| Formula | Space group | Functional | Total magnetic moment per atom [μB per atom] |
|---|---|---|---|
| CsKV2Cl8 (cesium potassium vanadium chloride) | R-3 | r2SCAN+U+rVV10 | 0.33 |
| Ce2AgP2N | C2/m | r²SCAN | 0.04 |